Crystal	Symmetry	Case	Theory	Remark	ω_max(Γ) [1/cm]
InAlAsSb	Pmm2, No. 25	in the InAlPSb lattice	PET-OMat-S (machine-learned potential)	without LO-TO splitting	334